Simulation summary

[the study of a defect (r2SCAN+rVV10, against HSE06's band edges)] Mg2HgSe3 (No. 9), Ge_Se: defect's formation energy in mid-gap, under the growth that favours it = 2.83 eV
[the study of a defect (r2SCAN, against HSE06's band edges)] y-yttrium disilicate, Au_i: defect's formation energy in mid-gap, under the growth that favours it = 3.47 eV, interstitial's formation energy in mid-gap, from its element = 3.47 eV
[the study of a defect (r2SCAN, against HSE06's band edges)] Be2SnGeAs4 (No. 82), In_Sn: defect's formation energy in mid-gap, under the growth that favours it = -0.04 eV, defect's formation energy in mid-gap on its cheapest site, under the growth that favours it = -0.04 eV
[the study of a defect (r2SCAN, against HSE06's band edges, with one trapped carrier's self-interaction removed)] Zn8Se7S (No. 216), Ag_Zn: defect's formation energy in mid-gap, under the growth that favours it = 0.20 eV, defect's formation energy in mid-gap on its cheapest site, under the growth that favours it = 0.20 eV